Calculated properties

## GeSiO4 (space group C2221), (110) surface, 10.0 Å film
DFT-PBEsol results
⟨d<sub>NN</sub>⟩: 1.661 angstrom
extent of the slab's atomic coordinates along the surface normal: 6.566 angstrom
minimum distance between any two atoms: 1.621 angstrom

## IrCoNiSi<sub>6</sub> (space group I4mm), (100) face, 5.8 Å thick film
DFT-PBE results
⟨d<sub>NN</sub>⟩: 2.315 angstrom
extent of the slab's atomic coordinates along the surface normal: 3.995 angstrom
minimum distance between any two atoms: 2.267 angstrom

## ZrTiTe<sub>4</sub> (space group P2/m), 2D sheet, 1 ML
PBE+D3(BJ) results
⟨d<sub>NN</sub>⟩: 2.800 angstrom
thickness between the outermost atoms: 3.644 angstrom
a-axis length: 3.767 angstrom
cell length b: 6.587 angstrom

## Sc<sub>3</sub>Ga<sub>2</sub>N<sub>5</sub> (space group C2/m), (001) face, 4.9 Å thick film
DFT-PBEsol results
⟨d<sub>NN</sub>⟩: 2.008 angstrom
extent of the slab's atomic coordinates along the surface normal: 3.842 angstrom
minimum distance between any two atoms: 1.914 angstrom

## CV<sub>2</sub>, (10-10)-cut slab, around 10 angstroms thick, outermost vanadium swapped out for tantalum
DFT-PBEsol results
⟨d<sub>NN</sub>⟩: 2.010 angstrom
thickness between the outermost atoms: 8.988 angstrom
first-neighbor distance from a substitutional site to the film's host atoms: 2.064 angstrom

## beta-Ge<sub>3</sub>N<sub>4</sub> (space group P6<sub>3</sub>/m), (0001) face, 6.2 Å thick film
DFT-PBEsol results
⟨d<sub>NN</sub>⟩: 1.799 angstrom
extent of the slab's atomic coordinates along the surface normal: 5.309 angstrom
minimum distance between any two atoms: 1.751 angstrom

## TaAs (space group I4<sub>1</sub>md), (110) face, 7.3 Å thick film
DFT-PBEsol results
⟨d<sub>NN</sub>⟩: 2.532 angstrom
extent of the slab's atomic coordinates along the surface normal: 6.482 angstrom
minimum distance between any two atoms: 2.462 angstrom

## Hf<sub>2</sub>ZrSe<sub>6</sub> (space group P-31m), 2D sheet, 3L
PBE+D3(BJ) results
⟨d<sub>NN</sub>⟩: 2.673 angstrom
thickness between the outermost atoms: 15.34 angstrom
mean interlayer distance: 6.078 angstrom

## 2H-AlN, (10-10) face, 13.5 Å thick film
DFT-PBE results
⟨d<sub>NN</sub>⟩: 1.859 angstrom
extent of the slab's atomic coordinates along the surface normal: 11.64 angstrom
minimum distance between any two atoms: 1.775 angstrom

## K2NO8I (space group I-4m2)
DFT-PBE results
remark: doubtful
⟨d<sub>NN</sub>⟩: 1.818 angstrom

## HfZrWN<sub>3</sub> (space group Imm2), (010) face, 4.5 Å thick film
DFT-PBE results
⟨d<sub>NN</sub>⟩: 2.168 angstrom
extent of the slab's atomic coordinates along the surface normal: 2.847 angstrom
minimum distance between any two atoms: 2.077 angstrom

## MgCu<sub>3</sub> (space group R-3m), (11-20) face, 5.4 Å thick film
DFT-PBEsol results
⟨d<sub>NN</sub>⟩: 2.471 angstrom
extent of the slab's atomic coordinates along the surface normal: 4.898 angstrom
minimum distance between any two atoms: 2.400 angstrom

## ZnGeAs2, (110) film, about 8 Å thick, with P for the outermost As
DFT (LDA) results
⟨d<sub>NN</sub>⟩: 2.343 angstrom
thickness between the outermost atoms: 6.377 angstrom
first-neighbor distance from a substitutional site to the film's host atoms: 2.238 angstrom

## PbSiN<sub>2</sub> (space group P3m1), 2D sheet, 3L
PBE+D3(BJ) results
⟨d<sub>NN</sub>⟩: 1.889 angstrom
thickness between the outermost atoms: 17.89 angstrom
mean interlayer distance: 7.188 angstrom

## Zr<sub>2</sub>Fe (space group I4/mcm), (101) face, 4.2 Å thick film
DFT (r2SCAN) results
⟨d<sub>NN</sub>⟩: 2.437 angstrom
extent of the slab's atomic coordinates along the surface normal: 2.631 angstrom
minimum distance between any two atoms: 2.380 angstrom

## Ti<sub>2</sub>NP (space group R-3m), (11-20) face, 4.8 Å thick film
DFT-PBE results
⟨d<sub>NN</sub>⟩: 2.192 angstrom
extent of the slab's atomic coordinates along the surface normal: 3.900 angstrom
minimum distance between any two atoms: 2.053 angstrom

## 2H-AgCoO<sub>2</sub>, (11-20) face, 7.1 Å thick film
DFT-PBEsol results
⟨d<sub>NN</sub>⟩: 1.905 angstrom
extent of the slab's atomic coordinates along the surface normal: 5.591 angstrom
minimum distance between any two atoms: 1.818 angstrom

## MgP2TiS6 (space group C2), sheet, 1 layer
PBE+D3(BJ) results
remark: not the ground state
⟨d<sub>NN</sub>⟩: 2.160 angstrom
thickness between the outermost atoms: 3.186 angstrom
a-axis length: 6.013 angstrom

## Ti2C (space group Fd-3m), (001) surface, 6.4 Å film
DFT-PBEsol results
⟨d<sub>NN</sub>⟩: 2.062 angstrom
extent of the slab's atomic coordinates along the surface normal: 4.375 angstrom
minimum distance between any two atoms: 2.042 angstrom

## Ru, (10-10)-cut slab, around 9 angstroms thick, outermost ruthenium swapped out for nickel
DFT-PBE results
⟨d<sub>NN</sub>⟩: 2.579 angstrom
thickness between the outermost atoms: 7.333 angstrom
first-neighbor distance from a substitutional site to the film's host atoms: 2.531 angstrom

## WMoTe<sub>4</sub> (space group Pmn2<sub>1</sub>), 2D sheet, 2L
r2SCAN+D3(BJ) results
⟨d<sub>NN</sub>⟩: 2.738 angstrom
thickness between the outermost atoms: 11.26 angstrom
mean interlayer distance: 7.135 angstrom

## HfTiO4 (space group P21), (001) surface, 5.1 Å film
DFT-PBEsol results
⟨d<sub>NN</sub>⟩: 1.890 angstrom
extent of the slab's atomic coordinates along the surface normal: 4.298 angstrom
minimum distance between any two atoms: 1.857 angstrom

## HgTe, (110)-cut slab, around 14 angstroms thick, outermost tellurium swapped out for selenium
DFT-PBE results
⟨d<sub>NN</sub>⟩: 2.766 angstrom
thickness between the outermost atoms: 11.74 angstrom
first-neighbor distance from a substitutional site to the film's host atoms: 2.680 angstrom

## 6H-ZnS (space group P6<sub>3</sub>mc), (10-10) face, 7.6 Å thick film
DFT-PBEsol results
⟨d<sub>NN</sub>⟩: 2.212 angstrom
extent of the slab's atomic coordinates along the surface normal: 7.092 angstrom
minimum distance between any two atoms: 2.079 angstrom